Calculated properties

formula & symmetry & theory & result \\
\hline
GeInP & #156 & PBEsol & mean atomic volume 20.5 Å³ per atom \\
TaNbCo4 & F-43m & MACE-MPA-0 (machine-learned potential) & polycrystalline longitudinal sound velocity 5.574 km s⁻¹; transverse elastic wave velocity in the polycrystal 2.643 km s⁻¹; elastic Debye temperature θD 378.7 K \\